Calculated properties

BaIn$_{2}$Sb$_{4}$ [Pnma, #62] by DFT (r2SCAN) -> K$_{0}$ 33 GPa
CuHg$_{2}$AlTe$_{4}$ [I-4, #82] by hybrid DFT (HSE06) -> calculated E$_{g}$^dir 1.02 eV
Zr$_{2}$TaGe$_{2}$ [P4/mbm, #127] by DFT (r2SCAN) -> heat of formation -0.79 eV atom⁻¹
ScAlCO [R-3m], temperature: 300, grain: 20 by DFT (r2SCAN) -> phonon thermal conductivity along the c axis at 300 K from r2SCAN Boltzmann transport calculations 16.88 W/mK